C14 Laves phase NbFe2 [P63/mmc] was studied in r2SCAN+rVV10, where its bulk modulus K equals 179 GPa.

Within r2SCAN, pyrite-type CoTe2 is found to have a bulk modulus K of 71 GPa.

Within r2SCAN, V2Mn3Ge [Cmmm, #65] is found to have a bulk modulus K of 106 GPa.

InSn3Sb [C2/m, #12] was studied in r2SCAN+rVV10, where its bulk modulus K equals 44 GPa.

Within r2SCAN+U+rVV10, FeSbO3 [R3m, #160] is found to have a bulk modulus K of 102 GPa.

CdGeN2 [I-42d, #122] was studied in r2SCAN+rVV10, where its bulk modulus K equals 167 GPa.

Within r2SCAN+U, AlMoO3 [P2_1/m, #11] is found to have a bulk modulus K of 126 GPa.

Within r2SCAN, TiTaMn2Ge2 [P-62m, #189] is found to have a bulk modulus K of 141 GPa.

Within PBEsol, MoMn5C3 [Cm, #8] is found to have a bulk modulus K of 249 GPa.

Within r2SCAN, VCr2AlC2 [P6_3/mmc, #194] is found to have a bulk modulus K of 163 GPa.

Within r2SCAN+U, Mn5SiO12 [P-1, #2] is found to have a bulk modulus K of 257 GPa.

H6B8O15 [Aem2, #39] was studied in r2SCAN+rVV10, where its bulk modulus K equals 106 GPa.